Crystal & Symmetry & System & Method & Result \\
\hline
hexagonal Pt2Si3 & P6_3/mmc, no. 194 & Bi-on-Si substitution (Bi_Si) (6-fold site), with 16.7% bismuth & DFT-PBEsol & density of electronic states g(E) within roughly 0.4 eV on either side of the Fermi level 0.379 states/eV per atom \\
tetragonal ZrPtIn5 & P4/mmm, no. 123 & Ag-on-In substitution (Ag_In) (11-fold site), 1/20 substitution & DFT-PBEsol & ΔE_sub -0.32 eV \\